Simulation summary

Crystal  Symmetry  System  Theory  Result
ordered Cd0.8Hg0.2S (100) surface  Imm2  8.3 Å film  r2SCAN  E_vac − E_CBM 4.4 eV
LaRhCuZn  R3m  -  r2SCAN  lattice parameter a 4.299 Å; unit cell dimension c 14.67 Å; calculated density 7.868 g/cm³; average nearest-neighbor distance 2.622 Å; shortest interatomic distance 2.524 Å